Simulation summary

A surface Ti atom (bonded to 3 N, and to O of the adsorbate; 0.7 Å above the adsorbate-free surface's top heavy atom) beside reacted H2O2 (split into O (on Ti) and H2O (with no bond to the surface)) on TiN(111) with a complete NH monolayer at the would-be N positions (adsorbed at an areal density of 1.08/nm²) was studied in r²SCAN on r²SCAN+rVV10 geometries (remark: an idealized termination; other products may be lower), where its Bader atomic charge q(Ti) in the electronic ground state equals 2.06 e and its Ti Bader charge (core-hole state, incl. hole charge) equals 1.79 e.
Within PBEsol at r²SCAN's lattice, Li on Mg's site next to N on O's site in MgO (space group Fm-3m) (charge +3, Cs symmetry, local vibrational mode: the highest of 3) (remark: its lab check passed, but had no case like this) is found to have a ν_harm of 1013 cm-1.
the wet-etch step in which aqueous HF₂⁻ breaks the Ti-O bond of the TiO₂ cluster model Ti(OH)F₂-OTi(OH)₃ (3 added explicit waters, c(etchant) = 1 mol/L, via initial addition of the new group to the metal) was studied in ωB97M-V/C-PCM//B3LYP-D4 (remark: this method missed its lab check; the change with temperature is unreliable; the metal has fewer neighbors than in many solids, so may react far more easily than its film; the metal may hold too few waters; ωB97M-V's barriers on metals are below measured ones; forms with a further bridge, which can be much lower, were left out), where its log10 k (Eyring, per bond, k in s⁻¹, 80 °C, 1 M etchant) equals 1.9.
Within PBEsol on HSE06 geometries, an N vacancy (charge -1; 5.3 Å into the amorphous Si3N4 from the interface at the N face (000-1) of GaN; nearest its centre are Si at 1.3 Å, Si at 1.8 Å and Si at 1.9 Å) in a stack of Si₃N₄ on polar-face GaN (remark: atoms' shifts narrowly missed their lab check; one small model of the interface) is found to have a change in initial-state Si 2p binding energy caused by the defect at one atom 1.3 Å from its centre of -1.10 eV, a change in initial-state Si 2p binding energy caused by the defect at one atom 1.8 Å from its centre of -1.52 eV, a change in initial-state Si 2p binding energy caused by the defect at one atom 1.9 Å from its centre of -1.18 eV, a change in initial-state N 1s binding energy caused by the defect at one atom 2.4 Å from its centre of -0.65 eV, an initial-state contribution to the defect-induced N 1s binding-energy shift ΔEB of an individual atom 2.6 Å from the defect center (algebraically lower of 2 distinct shifts at that distance) of -0.71 eV and an initial-state ΔBE(N 1s) due to the defect (single atom, higher ΔBE of 2 site types 2.6 Å from defect center) of -0.21 eV.
Within RPBE//rev-vdW-DF2, Hf(CH3O)(MeCp)(CH3) adsorbed on Hf/N-terminated HfN(100) (remark: the same calculation in rev-vdW-DF2 missed its lab check) is found to have a formation energy w.r.t. Hf(s) + CH₄(g) + H₂O(g) + H₂(g) of 6.61 eV.
A free-standing 1.87 nm thick (01-11) film of Ta2N (space group P-3m1) (24 atomic layers, both faces Ta-terminated and cut 0.18 Å above the next N layer) was studied in r2SCAN, where its relaxed interlayer distance between layers 1 and 2 from the top (negative because their order is reversed) equals -0.117 Å, its relaxed interlayer spacing d_2,3 (layers numbered from the top) equals 0.355 Å and its relaxed interlayer spacing d_3,4 (layers numbered from the top) equals 1.975 Å.
the first transition state in the aqueous cleavage of the Si-N bond of SiF2-NH in the ring SiF2NH(SiH2NH)3 (a cluster model of silicon nitride) by OH⁻ (3 further explicit waters, etchant at 1 mol/L, associative path; at this point: Si-O forms) was studied in B3LYP-D4/C-PCM, where its distance between the central Si and the leaving N equals 1.700 Å, its magnitude of the imaginary frequency ν‡ equals 51 cm-1, its Si···O distance for the bond being formed equals 2.696 Å and its angle between the incoming and leaving groups at the reaction center equals 77 degrees.
Within r²SCAN+rVV10//rev-vdW-DF2, dissociation of adsorbed Al(C₂H₅)₂I into adsorbed Al(C₂H₅)I and C₂H₅ on the Al-terminated (110) surface of D0₂₃ ZrAl₃ (remark: the same calculation in rev-vdW-DF2 missed its lab check; no saddle, as the path falls straight to the products; a reactant or product has no intact minimum; further bonds break past the saddle) is found to have a peak energy of the proposed reaction pathway with respect to the gaseous reactant of -1.85 eV.
Within rev-vdW-DF2, the ZrSe₂(1L)/Al₂Se₃(1L) stack (polar Al₂Se₃, α-In₂Se₃ prototype) (1×1 stacked on 1×1, lattice mismatch accommodated by straining the polar layer, polarized away from ZrSe₂ with its sixfold-coordinated side in contact) (remark: not checked against measurements) is found to have a valence band edge referenced to the upper vacuum level of -5.770 eV and an E_CBM − E_vac (top side) of -5.377 eV.
the bimolecular gas-phase exchange WOF₄ + SiH(CH₃)₃ → WH(O)F₃ + SiF(CH₃)₃ was studied in ωB97X-D3(BJ), where its entropy of activation at 298 K with respect to the free reactants (singlet channel, 1 bar standard state) equals -171.2 J/(mol K) and its vibrational zero-point component of Δ‡H on the singlet PES referenced to the separated reactants equals 4.4 kJ/mol.
The complex formed by substitutional P on the Ge site and O at an interstitial site (P_{Ge}–Oᵢ) in zinc-blende SiGe (space group F4̄3m, #216) (an ordered alloy, charge +1, Cs symmetry, local vibrational mode: the 5th highest of 7) was studied in r2SCAN, where its kinetic energy fraction of the mode localized on a Si neighbor at 1.60 Å from the defect O equals 0.34, its fraction of the mode's kinetic energy localized on the defect's P atom equals 0.10, its squared amplitude of the normalised mass-weighted eigenvector on a Si atom 2.37 Å from the defect P, larger of 2 such values equals 0.06, its lower of the kinetic energy distribution (KED) fractions for the 2 silicon atoms 2.37 Å from the defect's phosphorus equals 0.05, its squared amplitude of the normalized mass-weighted eigenvector on a nearby Ge atom (larger value of 2 such atoms) equals 0.04 and its fraction of the mode's kinetic energy on a nearby Ge atom (smaller contribution of 2 such atoms) equals 0.04.
Within r²SCAN ΔSCF on r²SCAN+rVV10 geometries, a C atom (in C6H14N; bonded to 3 H and C; one of 4 alike) of the adsorbed product of the step SiH3(NiPr2) → SiH3* + NiPr2* on 0.5 ML O(3-fold hollow)/Mo(110)-(2×1) (adsorbed at an areal density of 0.89/nm²) (remark: not checked against measurements; the product may have lower forms) is found to have an EB(C 1s) + Φ(adsorbate-free surface) − EB(C 1s, C bonded to 3 H and C in SiH₃(NiPr₂) gas) of -0.96 eV, a C 1s BE shift due to initial-state effects (reference: C attached to 3 H and one other C in an isolated SiH₃(NiPr₂) molecule, after addition of the work function of the surface without adsorbate) of 0.82 eV and a core-hole relaxation part of the work-function-corrected ΔEB(C 1s) w.r.t. C attached to 3 H and C in gas-phase SiH₃(NiPr₂) (adsorbate-free surface's φ added) of -1.78 eV.